Computed values

Within AM05, NaCsSe in P-6m2 is found to have a directional harmonic mean hole mass ⟨1/m_h*⟩⁻¹ of 0.742 m0.

Within PBEsol, AuKI2 in P63/mmc (remark: doubtful) is found to have a directional harmonic mean hole mass ⟨1/m_h*⟩⁻¹ of 1.297 m0.

Within PBEsol, In4CdP4S in R3m is found to have a directional harmonic mean hole mass ⟨1/m_h*⟩⁻¹ of 0.138 m0, a Voigt–Reuss–Hill shear modulus of 29.11 GPa, an isotropic Young's modulus in the Voigt–Reuss–Hill (VRH) scheme of 76.03 GPa, an elastic stiffness c11 of 111.7 GPa and an elastic stiffness c12 of 45.54 GPa.

Within r²SCAN, Zn2HgBeTe4 in I-4 is found to have a directional harmonic mean hole mass ⟨1/m_h*⟩⁻¹ of 0.220 m0.

Within EV93, GaAsSe4 in P-42c (remark: doubtful) is found to have a directional harmonic mean hole mass ⟨1/m_h*⟩⁻¹ of 0.967 m0.

CdNaRbO2 in C2/m was studied in r²SCAN+D3(BJ) (remark: doubtful), where its directional harmonic mean hole mass ⟨1/m_h*⟩⁻¹ equals 2.312 m0.

Within r²SCAN, BiLaNa2TeS3 in Pm (remark: doubtful) is found to have a directional harmonic mean hole mass ⟨1/m_h*⟩⁻¹ of 0.767 m0.

TlCaO6Br in P312 was studied in LDA (remark: doubtful), where its directional harmonic mean hole mass ⟨1/m_h*⟩⁻¹ equals 3.486 m0.